DFT results

According to GGA-PBE, Fe3Co2NiB2 in P2_1 has a formation energy from the elements of -0.2 eV/atom.